amorphous mixed oxide of indium, gallium and zinc in the atomic proportions 2:1:1, O atom (bonded to 1 In and 2 Ga; 3.89 Å from the defect) at an O vacancy holding two H (charge +2; as one H on metal and a hydroxyl; the missing O was bonded to 3 In and 1 Zn; nearest metals Zn at 1.8 Å, In at 2.1 Å, In at 2.4 Å, In at 2.4 Å and Ga at 3.8 Å) by r²SCAN (remark: not checked against measurements; a learned potential made the glass; without the cell's charged background, about 0.2 eV higher per unit of positive charge; with the core hole its sign may differ) => O 1s binding energy shift without final-state effects, relative to the O average in the defect-free film 0.31 eV, O 1s BE shift (initial state only, same atom, defective minus pristine) 0.12 eV